Relaxed structures from a DFT study of Sn on B's site beside O on N's site in free-standing monolayer h-BN

They can include metastable forms and reference structures, such as a clean host or a free molecule. Learned potentials proposed many of the starting structures, and made any amorphous part.

A slab (B80N80OSn, charge -1, net moment 1 μB), relaxed in r2SCAN+rVV10:
162
Lattice="22.4948 0 0 -11.2474 19.4811 0 0 0 16" pbc="T T F"
N 7.49 1.44 6.825
N 9.995 1.441 6.8
N 12.5 1.441 6.806
N 15.006 1.44 6.838
O 0 1.543 6.775
B 8.74 2.16 6.824
B 11.248 2.161 6.818
B 13.756 2.16 6.834
N 11.248 3.605 6.85
N -1.25 7.941 6.844
N 1.25 7.941 6.84
B -2.499 8.66 6.848
B 0 8.66 6.832
B 2.5 8.659 6.842
N -2.5 10.103 6.832
N 0 10.104 6.815
N 2.501 10.103 6.828
B -3.75 10.824 6.846
B -1.25 10.824 6.813
B 1.251 10.824 6.811
B 3.751 10.824 6.841
N -3.75 12.266 6.83
N -1.25 12.267 6.793
N 1.251 12.267 6.793
N 3.751 12.266 6.829
B -2.501 12.988 6.8
B 0 12.988 6.782
B 2.502 12.988 6.801
N -5 14.428 6.847
N -2.5 14.43 6.781
N 0 14.43 6.764
N 2.501 14.43 6.784
B -3.753 15.151 6.803
B -1.251 15.152 6.763
B 1.252 15.152 6.765
B 3.754 15.151 6.808
N -3.751 16.593 6.787
N -1.25 16.594 6.753
N 1.251 16.594 6.757
N 3.752 16.593 6.796
B -5.008 17.314 6.832
B -2.504 17.315 6.767
B 0 17.315 6.755
B 2.505 17.315 6.774
B 5.009 17.314 6.843
N -5.003 18.756 6.821
N -2.502 18.758 6.772
N 0 18.758 6.764
N 2.503 18.758 6.781
N 5.004 18.757 6.835
B -3.758 19.477 6.802
B -1.252 19.478 6.776
B 1.253 19.478 6.782
B 3.759 19.477 6.815
N 4.982 1.439 6.915
N 17.514 1.439 6.93
B -1.222 2.167 6.935
B 1.222 2.167 6.929
B 6.229 2.156 6.869
B 16.266 2.157 6.884
N -1.248 3.617 6.9
N 1.249 3.617 6.894
N 3.739 3.601 6.9
N 6.242 3.603 6.873
N 8.745 3.604 6.851
N 13.751 3.604 6.862
N 16.254 3.603 6.888
N 18.757 3.601 6.914
B -2.495 4.329 6.907
B 0 4.333 6.878
B 2.495 4.329 6.896
B 4.987 4.32 6.881
B 7.491 4.323 6.868
B 9.995 4.325 6.865
B 12.5 4.325 6.87
B 15.005 4.323 6.881
B 17.508 4.32 6.897
N -2.498 5.776 6.881
N 0 5.78 6.858
N 2.499 5.776 6.871
N 4.995 5.769 6.874
N 7.496 5.769 6.883
N 9.997 5.769 6.895
N 12.498 5.769 6.9
N 15 5.769 6.895
N 17.5 5.769 6.888
B -3.747 6.493 6.88
B -1.249 6.496 6.861
B 1.25 6.496 6.857
B 3.747 6.493 6.868
B 6.245 6.49 6.882
B 8.746 6.491 6.901
B 11.248 6.492 6.915
B 13.75 6.491 6.91
B 16.251 6.49 6.895
N -3.749 7.938 6.867
N 3.75 7.938 6.857
N 6.248 7.935 6.888
N 8.748 7.935 6.927
N 11.248 7.935 6.948
N 13.748 7.935 6.934
N 16.247 7.935 6.9
B -4.998 8.659 6.882
B 4.999 8.659 6.872
B 7.498 8.659 6.917
B 14.997 8.659 6.926
N -4.999 10.102 6.876
N 5 10.102 6.869
N 7.5 10.102 6.935
N 14.996 10.102 6.941
B -6.25 10.825 6.909
B 6.251 10.825 6.904
N -6.25 12.265 6.909
N 6.251 12.266 6.908
B -5.002 12.988 6.861
B 5.003 12.988 6.862
N 5.001 14.428 6.852
B -6.254 15.152 6.91
B 6.255 15.152 6.917
N -6.25 16.59 6.904
N 6.251 16.59 6.914
B -6.264 19.472 6.899
B 6.265 19.472 6.912
B 3.713 2.147 6.959
B 18.782 2.147 6.972
B 9.998 8.66 6.958
B 12.498 8.66 6.961
N 9.999 10.102 6.997
N 12.497 10.102 6.999
B 8.75 10.829 6.985
B 11.248 10.829 7.032
B 13.745 10.829 6.989
N 8.751 12.269 7.022
N 13.745 12.269 7.023
B -7.501 12.992 6.973
B 7.502 12.992 6.973
N -7.499 14.429 6.984
N 7.5 14.429 6.988
B -7.506 17.313 7.029
B 7.507 17.313 7.039
N -7.494 18.753 7.003
N 7.495 18.753 7.014
N 2.463 1.431 7.066
N 20.033 1.431 7.075
N 11.248 12.268 7.094
B 10.001 13.002 7.104
B 12.495 13.002 7.104
B -8.75 15.159 7.11
B 8.751 15.159 7.115
N 10 14.436 7.19
N 12.496 14.436 7.188
N -8.743 16.587 7.164
N 8.744 16.587 7.172
B 11.248 15.184 7.303
B -8.753 19.45 7.296
B 8.754 19.45 7.304
N 11.248 16.605 7.515
B -9.963 17.336 7.513
B 9.965 17.336 7.517
N -9.844 18.719 7.79
N 9.847 18.719 7.794
Sn 11.251 19.459 9.247

A slab (B80N80OSn, charge -1, net moment 1 μB), relaxed in r2SCAN+rVV10:
162
Lattice="22.4948 0 0 -11.2474 19.4811 0 0 0 16" pbc="T T F"
B 0.001 12.988 6.749
N 0.001 14.431 6.739
B -1.251 15.152 6.746
B 1.252 15.152 6.743
N -1.25 16.595 6.747
N 1.251 16.595 6.744
B 0.001 17.316 6.749
N 7.49 1.441 6.839
N 9.995 1.442 6.798
N 12.5 1.442 6.793
N 15.006 1.441 6.826
O 0.001 1.544 6.807
B 8.74 2.16 6.825
B 11.248 2.161 6.804
B 13.756 2.16 6.815
N 8.745 3.605 6.84
N 11.248 3.606 6.822
N 13.751 3.605 6.83
B 9.996 4.326 6.836
B 12.5 4.326 6.831
B 15.005 4.324 6.846
N 9.997 5.77 6.85
N 12.499 5.77 6.845
N 15 5.77 6.845
B 16.251 6.49 6.846
N -3.749 7.938 6.825
N -1.249 7.941 6.82
N 1.25 7.941 6.824
N 3.75 7.939 6.836
N 16.248 7.936 6.84
B -4.998 8.659 6.827
B -2.499 8.66 6.811
B 0.001 8.66 6.807
B 2.5 8.66 6.818
B 4.999 8.659 6.836
N -4.999 10.102 6.818
N -2.499 10.103 6.788
N 0.001 10.104 6.78
N 2.501 10.103 6.792
N 5 10.102 6.822
B -6.25 10.826 6.847
B -3.75 10.824 6.796
B -1.25 10.824 6.774
B 1.251 10.824 6.775
B 3.751 10.824 6.799
B 6.251 10.826 6.849
N -3.75 12.266 6.786
N -1.25 12.267 6.756
N 1.251 12.267 6.756
N 3.751 12.266 6.785
B -5.002 12.989 6.819
B -2.501 12.989 6.765
B 2.502 12.988 6.763
B 5.003 12.989 6.816
N -5 14.429 6.82
N -2.5 14.43 6.758
N 2.501 14.43 6.754
N 5.001 14.429 6.813
B -3.753 15.152 6.786
B 3.754 15.152 6.779
N -3.751 16.594 6.785
N 3.752 16.594 6.777
B -5.007 17.315 6.838
B -2.504 17.316 6.768
B 2.505 17.316 6.762
B 5.008 17.314 6.826
N -5.002 18.757 6.84
N -2.502 18.759 6.781
N 0.001 18.759 6.762
N 2.503 18.759 6.773
N 5.003 18.757 6.826
B -3.758 19.478 6.817
B -1.252 19.479 6.779
B 1.253 19.479 6.775
B 3.759 19.477 6.806
N 4.983 1.44 6.944
N 17.513 1.44 6.928
B 6.23 2.157 6.888
B 16.266 2.157 6.873
N -1.248 3.617 6.917
N 1.25 3.617 6.924
N 3.739 3.601 6.927
N 6.242 3.604 6.882
N 16.254 3.604 6.866
N 18.757 3.601 6.911
B -2.495 4.329 6.908
B 0.001 4.334 6.897
B 2.496 4.329 6.919
B 4.988 4.32 6.893
B 7.491 4.324 6.86
B 17.508 4.32 6.877
N -2.498 5.777 6.87
N 0.001 5.78 6.864
N 2.499 5.777 6.881
N 4.995 5.769 6.87
N 7.496 5.77 6.858
N 17.501 5.769 6.855
B -3.746 6.493 6.851
B -1.249 6.496 6.852
B 1.25 6.496 6.857
B 3.747 6.493 6.863
B 6.245 6.49 6.859
B 8.746 6.492 6.858
B 11.248 6.493 6.857
B 13.75 6.492 6.85
N 6.248 7.936 6.85
N 8.748 7.936 6.869
N 11.248 7.936 6.878
N 13.748 7.936 6.863
B 7.498 8.659 6.864
B 9.998 8.661 6.889
B 12.498 8.661 6.887
B 14.997 8.66 6.857
N 7.5 10.102 6.873
N 9.999 10.102 6.923
N 12.497 10.102 6.922
N 14.996 10.102 6.87
B 8.75 10.83 6.917
B 13.745 10.83 6.916
N -6.25 12.266 6.855
N 6.251 12.266 6.853
B -7.501 12.993 6.92
B 7.502 12.993 6.917
N -7.499 14.429 6.948
N 7.5 14.429 6.941
B -6.254 15.153 6.888
B 6.255 15.153 6.88
N -6.249 16.591 6.901
N 6.25 16.591 6.89
B -6.263 19.473 6.923
B 6.264 19.473 6.908
B 3.714 2.148 6.99
B 18.782 2.147 6.976
B -1.222 2.167 6.956
B 1.223 2.167 6.962
B 11.248 10.83 6.957
N 8.751 12.269 6.956
N 11.248 12.268 7.025
N 13.745 12.269 6.958
B 10.001 13.002 7.041
B 12.495 13.002 7.043
B -7.505 17.313 7.032
B 7.506 17.313 7.021
N -7.493 18.753 7.023
N 7.494 18.753 7.009
N 2.464 1.431 7.099
N 20.032 1.431 7.088
N 10 14.436 7.14
N 12.495 14.435 7.142
B -8.75 15.159 7.08
B 8.751 15.159 7.073
N 8.744 16.586 7.146
N -8.743 16.586 7.154
B 11.248 15.182 7.263
B -8.752 19.447 7.318
B 8.753 19.447 7.308
N 11.247 16.601 7.494
B -9.964 17.331 7.506
B 9.963 17.331 7.501
N -9.845 18.711 7.801
N 9.844 18.712 7.794
Sn 11.243 19.435 9.261

A slab (B80N80OSn, charge -1, net moment 1 μB), relaxed in HSE06:
162
Lattice="22.4557 0 0 -11.2278 19.4472 0 0 0 16" pbc="T T F"
B 9.977 -0.001 6.741
B 12.479 -0.001 6.737
B -1.248 10.806 6.742
B 1.248 10.806 6.745
N -1.248 12.247 6.719
N 1.248 12.246 6.721
B -2.497 12.967 6.731
B 0 12.967 6.71
B 2.497 12.967 6.734
N -2.496 14.406 6.722
N 0 14.407 6.697
N 2.497 14.406 6.723
B -1.249 15.127 6.705
B 1.25 15.127 6.705
N -1.249 16.567 6.706
N 1.249 16.567 6.704
B -2.5 17.286 6.735
B 0 17.287 6.707
B 2.5 17.286 6.732
N -2.498 18.727 6.748
N 0 18.727 6.72
N 2.499 18.727 6.742
N 7.476 1.439 6.818
N 9.977 1.44 6.761
N 12.479 1.44 6.756
N 14.98 1.439 6.807
O 0 1.546 6.844
B 8.724 2.157 6.795
B 11.228 2.158 6.766
B 13.732 2.157 6.786
N 8.729 3.599 6.811
N 11.228 3.6 6.785
N 13.727 3.599 6.8
B 7.477 4.317 6.838
B 9.978 4.319 6.804
B 12.478 4.319 6.798
B 14.979 4.317 6.824
N 7.483 5.76 6.837
N 9.979 5.761 6.819
N 12.477 5.761 6.813
N 14.974 5.76 6.821
N 17.47 5.759 6.841
B -3.74 6.483 6.838
B -1.247 6.486 6.841
B 1.248 6.486 6.847
B 6.233 6.48 6.843
B 8.73 6.481 6.834
B 11.228 6.482 6.826
B 13.726 6.481 6.822
B 16.223 6.479 6.826
N -3.743 7.925 6.806
N -1.248 7.928 6.801
N 1.248 7.928 6.806
N 3.743 7.926 6.82
N 6.237 7.923 6.834
N 8.733 7.923 6.848
N 13.723 7.923 6.837
N 16.219 7.923 6.818
B -4.99 8.645 6.805
B -2.495 8.646 6.789
B 0 8.646 6.785
B 2.496 8.646 6.798
B 4.99 8.645 6.82
B 7.485 8.645 6.847
B 14.971 8.645 6.834
N -4.991 10.085 6.794
N -2.496 10.087 6.76
N 0 10.087 6.751
N 2.496 10.087 6.768
N 4.991 10.085 6.806
N 14.969 10.086 6.849
B -6.24 10.808 6.826
B -3.744 10.806 6.769
B 3.745 10.806 6.778
B 6.24 10.808 6.836
N -6.239 12.246 6.837
N -3.744 12.246 6.757
N 3.744 12.246 6.763
N 6.24 12.246 6.844
B -4.994 12.968 6.797
B 4.994 12.967 6.802
N -4.992 14.405 6.802
N 4.992 14.405 6.804
B -3.747 15.127 6.76
B 3.748 15.127 6.759
N -3.745 16.566 6.762
N 3.746 16.566 6.758
B -4.999 17.285 6.828
B 5 17.285 6.824
N -4.994 18.725 6.832
N 4.995 18.725 6.825
B -3.752 19.444 6.797
B 3.753 19.444 6.789
N 4.974 1.438 6.946
N 17.483 1.438 6.936
B 6.218 2.154 6.878
B 16.238 2.154 6.865
N -1.247 3.613 6.929
N 1.247 3.613 6.934
N 3.732 3.595 6.929
N 6.231 3.598 6.869
N 16.226 3.598 6.853
N 18.724 3.595 6.916
B -2.491 4.323 6.911
B 0 4.327 6.903
B 2.492 4.323 6.921
B 4.978 4.313 6.886
B 17.478 4.313 6.87
N -2.494 5.768 6.863
N 0 5.771 6.858
N 2.495 5.768 6.874
N 4.986 5.759 6.859
B 3.741 6.483 6.852
N 11.228 7.923 6.851
B 9.98 8.646 6.868
B 12.476 8.647 6.862
N 7.487 10.086 6.86
N 9.981 10.086 6.907
N 12.475 10.086 6.903
B 8.735 10.812 6.906
B 11.228 10.812 6.943
B 13.721 10.812 6.899
N 13.72 12.249 6.948
B -7.489 12.971 6.911
B 7.489 12.971 6.916
N -7.486 14.405 6.947
N 7.487 14.405 6.949
B -6.243 15.127 6.883
B 6.244 15.127 6.883
N -6.239 16.563 6.902
N 6.239 16.563 6.9
B -6.253 19.439 6.929
B 6.253 19.439 6.921
B 3.707 2.144 7
B 18.75 2.144 6.991
B -1.221 2.166 6.981
B 1.221 2.166 6.985
N 8.736 12.249 6.953
N 11.228 12.248 7.019
B 9.984 12.98 7.042
B 12.473 12.98 7.04
B -7.492 17.284 7.047
B 7.492 17.284 7.044
N -7.479 18.721 7.043
N 7.479 18.721 7.039
N 2.459 1.429 7.122
N 19.996 1.429 7.117
N 12.473 14.411 7.149
B -8.735 15.133 7.088
B 8.735 15.133 7.089
N 9.983 14.411 7.15
N -8.726 16.557 7.173
N 8.727 16.557 7.172
B 11.228 15.156 7.277
B -8.736 19.413 7.345
B 8.736 19.413 7.341
N 11.228 16.572 7.514
B -9.944 17.299 7.53
B 9.944 17.3 7.529
N -9.823 18.675 7.834
N 9.823 18.676 7.832
Sn 11.227 19.381 9.303

A slab (B80N80OSn, charge -2), relaxed in r2SCAN+rVV10:
162
Lattice="22.4948 0 0 -11.2474 19.4811 0 0 0 16" pbc="T T F"
B 9.996 -0.001 6.82
B 12.5 -0.001 6.822
N 9.996 1.442 6.846
N 12.5 1.442 6.847
N -2.5 10.102 6.844
N 0.001 10.102 6.83
N 2.501 10.102 6.848
B -1.25 10.824 6.824
B 1.251 10.824 6.826
N -3.75 12.265 6.843
N -1.25 12.266 6.804
N 1.251 12.266 6.806
N 3.751 12.265 6.849
B -2.501 12.987 6.814
B 0.001 12.988 6.794
B 2.502 12.987 6.818
N -2.501 14.43 6.802
N 0.001 14.43 6.781
N 2.502 14.43 6.807
B -3.752 15.151 6.834
B -1.251 15.152 6.785
B 1.252 15.152 6.788
B 3.753 15.151 6.84
N -3.752 16.594 6.833
N -1.25 16.595 6.784
N 1.252 16.595 6.786
N 3.753 16.594 6.839
B -2.502 17.316 6.809
B 0.001 17.316 6.786
B 2.504 17.316 6.813
N -2.502 18.759 6.824
N 0.001 18.759 6.801
N 2.503 18.759 6.827
N 7.491 1.441 6.899
N 15.005 1.441 6.902
B 8.743 2.162 6.88
B 11.248 2.162 6.856
B 13.753 2.162 6.881
N 8.746 3.605 6.902
N 11.248 3.605 6.884
N 13.75 3.605 6.903
B 7.495 4.325 6.929
B 9.997 4.326 6.902
B 12.499 4.326 6.902
B 15.001 4.325 6.93
N -2.5 5.776 6.944
N 0.001 5.777 6.935
N 2.501 5.776 6.945
N 4.997 5.769 6.942
N 7.497 5.769 6.932
N 9.998 5.77 6.924
N 12.498 5.77 6.924
N 14.999 5.769 6.93
N 17.499 5.769 6.941
B -3.75 6.495 6.925
B -1.25 6.497 6.916
B 1.252 6.498 6.917
B 3.751 6.495 6.927
B 6.248 6.491 6.932
B 8.748 6.491 6.934
B 11.248 6.492 6.936
B 13.748 6.491 6.933
B 16.248 6.491 6.929
N -3.75 7.938 6.893
N -1.25 7.939 6.874
N 1.251 7.939 6.876
N 3.751 7.938 6.897
N 6.249 7.935 6.924
N 13.747 7.935 6.949
N 16.247 7.935 6.92
B -5 8.659 6.899
B -2.5 8.66 6.869
B 0.001 8.66 6.858
B 2.501 8.66 6.872
B 5.001 8.659 6.904
B 7.499 8.658 6.943
B 14.996 8.658 6.939
N -5 10.101 6.888
N 5.001 10.101 6.893
B -6.25 10.823 6.92
B -3.75 10.823 6.857
B 3.751 10.823 6.862
B 6.251 10.823 6.926
N -6.25 12.265 6.925
N 6.251 12.265 6.931
B -5.001 12.987 6.88
B 5.002 12.987 6.886
N -5.001 14.429 6.877
N 5.002 14.429 6.884
B -5.005 17.314 6.898
B 5.006 17.314 6.904
N -5.002 18.758 6.907
N 5.003 18.758 6.912
B -3.754 19.479 6.873
B 3.755 19.479 6.877
N 4.986 1.441 7.042
N 17.51 1.441 7.045
B 6.237 2.16 6.965
B 16.259 2.16 6.967
N 3.742 3.602 7.035
N 6.244 3.604 6.96
N 16.252 3.604 6.961
N 18.754 3.602 7.035
B -2.503 4.336 7.013
B 0.001 4.339 7.01
B 2.504 4.336 7.013
B 4.994 4.323 6.977
B 17.502 4.323 6.977
N 8.749 7.935 6.951
N 11.248 7.935 6.963
B 9.998 8.658 6.974
B 12.498 8.658 6.972
N 7.5 10.101 6.956
N 9.999 10.1 7.01
N 12.497 10.1 7.008
N 14.996 10.101 6.951
B 8.75 10.825 7.002
B 11.248 10.825 7.042
B 13.746 10.825 6.998
N 8.751 12.267 7.041
N 13.745 12.267 7.037
B -7.5 12.988 6.993
B 7.501 12.988 6.998
N -7.499 14.427 7.018
N 7.5 14.427 7.023
B -6.252 15.15 6.952
B 6.253 15.15 6.958
N -6.25 16.591 6.968
N 6.251 16.591 6.974
B -6.254 19.475 7.014
B 6.255 19.475 7.018
B 3.728 2.154 7.122
B 18.768 2.154 7.124
N -1.252 3.62 7.052
N 1.253 3.62 7.052
N 11.248 12.265 7.109
B 10.001 12.994 7.125
B 12.495 12.994 7.123
B -7.5 17.31 7.114
B 7.501 17.31 7.119
N -7.487 18.754 7.128
N 7.488 18.754 7.133
B -1.244 2.19 7.199
B 1.245 2.19 7.198
N 10 14.431 7.224
N 12.496 14.431 7.222
B -8.748 15.15 7.153
B 8.749 15.15 7.157
N -8.741 16.582 7.232
N 8.742 16.582 7.236
N 2.474 1.437 7.293
N 20.022 1.437 7.295
O 0.001 1.56 7.254
B 11.248 15.168 7.347
B -8.729 19.445 7.448
B 8.73 19.445 7.45
N 11.248 16.593 7.587
B -9.959 17.31 7.585
B 9.96 17.31 7.586
N -9.836 18.693 7.893
N 9.838 18.693 7.894
Sn 0.001 0.011 9.219

A slab (B80N80OSn, charge -2), relaxed in HSE06:
162
Lattice="22.4557 0 0 -11.2278 19.4472 0 0 0 16" pbc="T T F"
N -2.496 10.083 6.841
N 0 10.083 6.827
N 2.497 10.083 6.842
B -1.248 10.804 6.821
B 1.249 10.804 6.821
N -3.744 12.244 6.841
N -1.248 12.244 6.803
N 1.249 12.244 6.803
N 3.745 12.244 6.84
B -2.496 12.965 6.818
B 0 12.965 6.797
B 2.497 12.965 6.817
N -2.497 14.405 6.819
N 0 14.406 6.795
N 2.497 14.405 6.817
B -1.248 15.126 6.808
B 1.249 15.126 6.807
N -1.248 16.567 6.821
N 1.249 16.567 6.819
B 0 17.286 6.827
B 7.482 -0.002 6.939
B 9.979 -0.001 6.875
B 12.477 -0.001 6.872
B 14.975 -0.002 6.932
N 9.978 1.44 6.9
N 12.478 1.44 6.897
B 8.728 2.158 6.936
B 11.228 2.159 6.904
B 13.728 2.158 6.931
N 8.731 3.599 6.948
N 11.228 3.599 6.921
N 13.726 3.599 6.943
B 9.98 4.319 6.934
B 12.477 4.319 6.932
N 9.98 5.76 6.94
N 12.476 5.76 6.938
B -1.249 6.487 6.95
B 8.733 6.48 6.945
B 11.228 6.48 6.941
B 13.724 6.48 6.941
B 16.219 6.48 6.946
N -3.743 7.923 6.901
N -1.248 7.923 6.887
N 1.249 7.923 6.889
N 3.744 7.923 6.905
N 6.238 7.921 6.925
N 8.733 7.921 6.944
N 13.723 7.921 6.941
N 16.218 7.921 6.92
B -4.992 8.643 6.898
B -2.496 8.644 6.874
B 0 8.644 6.864
B 2.497 8.644 6.876
B 4.993 8.643 6.901
B 7.487 8.642 6.933
B 14.97 8.642 6.93
N -4.991 10.083 6.878
N 4.992 10.083 6.88
N 7.487 10.083 6.936
N 14.969 10.083 6.935
B -6.239 10.804 6.908
B -3.744 10.804 6.851
B 3.745 10.804 6.851
B 6.24 10.804 6.909
N -6.239 12.243 6.917
N 6.24 12.243 6.916
B -4.992 12.964 6.881
B 4.993 12.964 6.879
N -4.992 14.404 6.894
N 4.993 14.404 6.89
B -3.746 15.125 6.86
B 3.746 15.125 6.856
N -3.745 16.566 6.876
N 3.746 16.566 6.871
B -2.498 17.286 6.856
B 2.499 17.286 6.852
B 4.995 17.284 6.945
N -2.497 18.727 6.881
N 0 18.727 6.85
N 2.498 18.727 6.876
N 7.478 1.44 6.967
N 14.979 1.44 6.96
B 6.229 2.157 7.038
B 16.228 2.157 7.03
N 6.234 3.599 7.023
N 16.223 3.599 7.015
B 4.988 4.317 7.039
B 7.483 4.319 6.974
B 14.973 4.319 6.967
B 17.468 4.317 7.032
N -2.496 5.766 6.985
N 0 5.766 6.986
N 2.497 5.766 6.989
N 4.989 5.758 6.979
N 7.484 5.759 6.956
N 14.972 5.759 6.95
N 17.468 5.758 6.973
B -3.745 6.485 6.951
B 1.25 6.487 6.952
B 3.746 6.485 6.956
B 6.238 6.48 6.952
N 11.228 7.921 6.953
B 9.981 8.642 6.959
B 12.476 8.642 6.958
N 9.981 10.082 6.986
N 12.475 10.082 6.986
B 8.735 10.805 6.979
B 11.228 10.805 7.018
B 13.722 10.805 6.979
N 8.736 12.245 7.021
N 13.721 12.245 7.022
B 7.488 12.963 6.986
B 14.969 12.963 6.987
N -7.486 14.401 7.028
N 7.487 14.401 7.025
B -6.241 15.123 6.976
B 6.242 15.123 6.971
N -6.239 16.562 7.014
N 6.24 16.562 7.008
B -4.994 17.284 6.951
N -4.992 18.726 6.977
N 4.993 18.726 6.969
N 4.978 1.44 7.132
N 17.478 1.44 7.124
N 3.737 3.597 7.122
N 18.719 3.597 7.115
B -2.503 4.333 7.081
B 0 4.337 7.095
B 2.504 4.333 7.086
N 11.228 12.243 7.088
B 9.983 12.968 7.109
B 12.474 12.968 7.11
B -6.238 19.442 7.096
B 6.239 19.442 7.088
B 3.728 2.154 7.229
B 18.728 2.154 7.222
N -1.251 3.617 7.152
N 1.252 3.617 7.155
N 9.983 14.404 7.223
N 12.474 14.404 7.224
B 8.732 15.119 7.166
B 13.725 15.119 7.169
B -7.484 17.277 7.169
B 7.485 17.277 7.163
N -7.471 18.722 7.21
N 7.472 18.722 7.204
N -8.724 16.549 7.272
N 8.725 16.549 7.268
N 2.473 1.437 7.435
N 19.983 1.437 7.43
B -1.258 2.206 7.364
B 1.259 2.206 7.366
B 11.228 15.132 7.356
O 0 1.597 7.539
B -8.702 19.406 7.541
B 8.703 19.406 7.536
N 11.228 16.556 7.617
B -9.94 17.264 7.621
B 9.94 17.264 7.619
N -9.815 18.643 7.956
N 9.815 18.643 7.952
Sn -0.001 0.037 9.205

A slab (B80N80OSn), relaxed in HSE06:
162
Lattice="22.4557 0 0 -11.2278 19.4472 0 0 0 16" pbc="T T F"
N -2.496 10.083 6.85
N 0 10.083 6.837
B -1.248 10.805 6.833
B 1.249 10.805 6.837
N -1.248 12.244 6.82
N 1.248 12.244 6.824
B -2.497 12.965 6.833
B 0 12.965 6.816
B 2.497 12.965 6.84
N -2.497 14.405 6.83
N 0 14.405 6.81
N 2.497 14.405 6.836
B -1.249 15.125 6.818
B 1.249 15.125 6.821
N -1.249 16.566 6.823
N 1.249 16.566 6.826
B 0 17.286 6.828
N 0 18.727 6.845
B 9.979 -0.001 6.866
B 12.477 -0.001 6.867
N 7.478 1.439 6.949
N 9.978 1.439 6.889
N 12.478 1.439 6.889
N 14.978 1.439 6.949
B 8.728 2.158 6.923
B 11.228 2.158 6.897
B 13.728 2.158 6.923
N 8.73 3.599 6.939
N 11.228 3.599 6.918
N 13.726 3.599 6.937
B 9.98 4.319 6.933
B 12.476 4.319 6.931
N 9.98 5.76 6.947
N 12.476 5.76 6.945
B -3.746 6.485 6.938
B -1.25 6.487 6.929
B 1.25 6.487 6.931
B 3.746 6.485 6.944
B 16.218 6.48 6.945
N -3.744 7.923 6.898
N -1.248 7.923 6.878
N 1.248 7.923 6.881
N 3.744 7.923 6.906
N 6.238 7.921 6.937
N 16.218 7.921 6.928
B -4.992 8.644 6.905
B -2.497 8.645 6.873
B 0 8.645 6.862
B 2.497 8.645 6.879
B 4.993 8.644 6.914
B 14.969 8.643 6.947
N -4.992 10.083 6.893
N 2.496 10.083 6.857
N 4.992 10.083 6.904
B -3.745 10.804 6.865
B 3.745 10.804 6.874
B 6.24 10.804 6.938
B 16.216 10.804 6.927
N -6.239 12.243 6.936
N -3.744 12.244 6.857
N 3.744 12.244 6.867
N 6.239 12.243 6.947
B -4.993 12.964 6.896
B 4.993 12.964 6.906
N -4.993 14.404 6.902
N 4.993 14.404 6.911
B -3.746 15.125 6.865
B 3.746 15.125 6.873
N -3.746 16.566 6.873
N 3.746 16.565 6.879
B -4.995 17.284 6.942
B -2.498 17.285 6.852
B 2.498 17.285 6.856
B 4.995 17.284 6.948
N -2.498 18.727 6.871
N 2.498 18.727 6.873
B -3.747 19.445 6.923
B 3.747 19.445 6.925
B 6.228 2.157 7.016
B 16.228 2.157 7.016
N 6.233 3.598 7.003
N 16.223 3.598 7.001
B 4.988 4.317 7.018
B 7.483 4.319 6.964
B 14.973 4.319 6.961
B 17.468 4.317 7.014
N -2.497 5.765 6.961
N 0 5.766 6.958
N 2.497 5.766 6.965
N 4.988 5.758 6.967
N 7.484 5.759 6.956
N 14.972 5.759 6.951
N 17.468 5.758 6.961
B 6.238 6.48 6.952
B 8.733 6.48 6.954
B 11.228 6.48 6.954
B 13.723 6.48 6.95
N 8.733 7.921 6.964
N 11.228 7.921 6.975
N 13.723 7.921 6.959
B 7.487 8.643 6.955
B 9.981 8.642 6.985
B 12.475 8.642 6.982
N 7.487 10.083 6.966
N 9.981 10.082 7.018
N 12.475 10.082 7.015
N 14.969 10.083 6.957
B 8.735 10.805 7.012
B 11.228 10.804 7.049
B 13.721 10.805 7.005
N 13.721 12.244 7.046
B 7.487 12.963 7.014
B 14.968 12.963 7.005
N -7.486 14.401 7.038
N 7.486 14.4 7.046
B -6.241 15.123 6.979
B 6.241 15.123 6.988
N -6.239 16.562 7.008
N 6.239 16.562 7.014
N -4.993 18.726 6.96
N 4.993 18.726 6.964
N 4.978 1.44 7.106
N 17.478 1.44 7.106
N -1.251 3.617 7.119
N 1.252 3.617 7.12
N 3.737 3.596 7.092
N 18.719 3.596 7.09
B 0 4.336 7.062
B 2.504 4.332 7.056
B 19.952 4.332 7.053
N 8.735 12.244 7.053
N 11.228 12.242 7.117
B 9.983 12.968 7.136
B 12.473 12.968 7.133
B -6.239 19.442 7.074
B 6.24 19.442 7.077
B 3.728 2.154 7.2
B 18.728 2.154 7.199
N 9.983 14.404 7.242
N 12.473 14.404 7.238
B 8.732 15.119 7.181
B 13.724 15.119 7.176
B -7.485 17.278 7.159
B 7.485 17.278 7.164
N -7.472 18.722 7.191
N 7.473 18.722 7.194
B -1.258 2.206 7.335
B 1.259 2.206 7.335
N -8.725 16.549 7.268
N 8.725 16.549 7.272
N 2.473 1.438 7.407
N 19.983 1.438 7.407
B 11.228 15.134 7.367
O 0 1.597 7.511
B -8.703 19.407 7.52
B 8.704 19.408 7.521
N 11.228 16.559 7.618
B -9.94 17.267 7.615
B 9.941 17.267 7.616
N -9.816 18.648 7.94
N 9.817 18.648 7.94
Sn 0.001 0.047 9.19
